- monoclinic zirconia (P21/c), Ge(Zr)–Si(Zr), C1 geometry, q = -2: RPBE at r2SCAN's lattice (remark: the structure may be metastable in r2SCAN) average Si–O bond length over 4 bonds to the defect Si 1.664 angstrom
- A-lanthanum oxide, Si(La)–Zr(La), defect charge +2, near-Cs geometry, strictly C1: RPBE at r2SCAN's lattice average Si–O bond length over 4 bonds to the defect Si 1.672 angstrom